Calculated properties

Task: estimate the PET-OMAD-S (machine-learned potential) result for SnTiS₄ [Imma, no. 74] (+1% [100] uniaxial strain).
Answer: energy difference ΔE with respect to the unstrained lattice 0.531 meV per atom and applied uniaxial stress (σ > 0 for tension) 0.806 GPa

Task: estimate the PBE+D3(BJ) result for Ga₄TeSe₃ [P2/m, no. 10] (+3% (001) biaxial strain).
Answer: energy difference ΔE with respect to the unstrained lattice 13.30 meV per atom and avg. in-plane stress (+ = tension) 2.657 GPa

Q: What does DFT-PBEsol give for KLaRu2O6 [I-42m] (+0.75% biaxial strain in the (001) plane) (remark: doubtful)?
A: The energy difference ΔE with respect to the unstrained lattice is 0.689 meV per atom and the avg. in-plane stress (+ = tension) is -0.367 GPa.

Task: estimate the PBE+D3 result for Zn2SeTe [P3m1] (-1.5% biaxial strain in the (11-20) plane, other dimensions held).
Answer: energy difference ΔE with respect to the unstrained lattice 4.339 meV per atom and avg. in-plane stress (+ = tension) -1.905 GPa

Task: estimate the GFN1-xTB (tight binding) result for Sn₃Ge₃Si₄ [Imm2, no. 44] (-1.5% (001) biaxial strain).
Answer: energy difference ΔE with respect to the unstrained lattice 3.347 meV per atom and avg. in-plane stress (+ = tension) -1.272 GPa

Q: What does SevenNet-0 (machine-learned potential) give for VTiBa₂S₆ [P3̄m1, no. 164] (+1% (0001) biaxial strain)?
A: The energy difference ΔE with respect to the unstrained lattice is 1.124 meV per atom and the avg. in-plane stress (+ = tension) is 0.757 GPa.

Q: What does DFT-PBEsol give for Zn₂CdMgO₄ [Amm2, no. 38] (+1% [100] uniaxial strain)?
A: The energy difference ΔE with respect to the unstrained lattice is 0.341 meV per atom and the applied uniaxial stress (σ > 0 for tension) is 0.896 GPa.

Task: estimate the PET-MAD-S 1.6 (machine-learned potential) result for GeNiSi [F4̄3m, no. 216] (-2% (001) biaxial strain).
Answer: energy difference ΔE with respect to the unstrained lattice 7.435 meV per atom and avg. in-plane stress (+ = tension) -4.252 GPa

Task: estimate the EAM (force field) result for Fe₅Ti₃ [Im3̄m, no. 229] (-3% (001) biaxial strain).
Answer: energy difference ΔE with respect to the unstrained lattice 11.24 meV per atom and avg. in-plane stress (+ = tension) -4.219 GPa

Q: What does DFT-PBE give for BiSrBa [Imm2, no. 44] (-1.2% (100) biaxial strain)?
A: The energy difference ΔE with respect to the unstrained lattice is 2.711 meV per atom and the avg. in-plane stress (+ = tension) is -0.756 GPa.

Task: estimate the PET-OMat-S (machine-learned potential) result for α-Si₃N₄ (-1% (0001) biaxial strain).
Answer: energy difference ΔE with respect to the unstrained lattice 3.167 meV per atom and avg. in-plane stress (+ = tension) -4.771 GPa

Q: What does DFT-PBEsol give for Ge₃Si [Cm, no. 8] ((001) plane strained biaxially by +3%, remaining dimensions unchanged) (remark: doubtful)?
A: The energy difference ΔE with respect to the unstrained lattice is 21.14 meV per atom.

Task: estimate the PBE+D3(BJ) result for Sn₂Ti₂S₇Se [P3m1, no. 156] (+1.6% strain along [11̄00], no Poisson relaxation) (remark: doubtful: the cells may differ in a second way, such as a distortion that only some of them made, so their differences needn't come from the stated change).
Answer: energy difference ΔE with respect to the unstrained lattice 1.653 meV per atom and applied uniaxial stress (σ > 0 for tension) 1.867 GPa

Task: estimate the PET-MAD-S 1.6+D3(BJ) (machine-learned potential) result for trigonal Se (+1.6% (0001) biaxial strain) (remark: doubtful: it relaxed to a cell whose proportions differ from the given one's by over 8%).
Answer: energy difference ΔE with respect to the unstrained lattice 0.791 meV per atom and avg. in-plane stress (+ = tension) 0.251 GPa

Task: estimate the PET-OMat-S (machine-learned potential) result for tetragonal VLaO₄ [I4₁/amd, no. 141] (-1% (100) biaxial strain).
Answer: energy difference ΔE with respect to the unstrained lattice 2.600 meV per atom and avg. in-plane stress (+ = tension) -2.740 GPa

Task: estimate the PET-OMat-S+D3(BJ) (machine-learned potential) result for Hg₄CdTe₅ [I4̄m2, no. 119] (+1.5% (100) biaxial strain).
Answer: energy difference ΔE with respect to the unstrained lattice 3.193 meV per atom and avg. in-plane stress (+ = tension) 0.958 GPa

Task: estimate the PET-OMAD-S (machine-learned potential) result for AlGa₂P₃ [C222, no. 21] (-3% (010) biaxial strain).
Answer: energy difference ΔE with respect to the unstrained lattice 14.50 meV per atom and avg. in-plane stress (+ = tension) -3.946 GPa

Task: estimate the Stillinger-Weber (force field) result for Zn₅SeTe₄ [Imm2, no. 44] (+2.25% (001) biaxial strain).
Answer: energy difference ΔE with respect to the unstrained lattice 6.968 meV per atom and avg. in-plane stress (+ = tension) 1.783 GPa

Q: What does CHGNet 0.3.0 (machine-learned potential) give for Mn2AlO4 [Imma] (+0.5% biaxial strain in the (001) plane)?
A: The energy difference ΔE with respect to the unstrained lattice is 0.201 meV per atom and the avg. in-plane stress (+ = tension) is 0.593 GPa.

Task: estimate the PET-OMat-S (machine-learned potential) result for Al₄GeSiS₁₀ [Pmn2₁, no. 31] (+0.8% (001) biaxial strain).
Answer: energy difference ΔE with respect to the unstrained lattice 0.900 meV per atom and avg. in-plane stress (+ = tension) 0.820 GPa

Task: estimate the PET-OMat-S (machine-learned potential) result for NbSiC₂ [P3m1, no. 156] ((112̄0) plane strained biaxially by +2.4%, remaining dimensions unchanged).
Answer: energy difference ΔE with respect to the unstrained lattice 19.95 meV per atom and avg. in-plane stress (+ = tension) 10.19 GPa

Task: estimate the MACE-MPA-0 (machine-learned potential) result for Ga2NP [P3m1] (-1% biaxial strain in the (0001) plane).
Answer: energy difference ΔE with respect to the unstrained lattice 1.310 meV per atom and avg. in-plane stress (+ = tension) -1.306 GPa

Task: estimate the GFN1-xTB (tight binding) result for rhombohedral Bi2Se3 [R-3m] (+3% biaxial strain in the (0001) plane, other dimensions held).
Answer: energy difference ΔE with respect to the unstrained lattice 14.85 meV per atom and avg. in-plane stress (+ = tension) 2.840 GPa

Q: What does PET-OMat-S (machine-learned potential) give for Mn₄MgS₆ [R3̄, no. 148] ((0001) plane strained biaxially by -3.6%, remaining dimensions unchanged)?
A: The energy difference ΔE with respect to the unstrained lattice is 9.286 meV per atom and the avg. in-plane stress (+ = tension) is -1.895 GPa.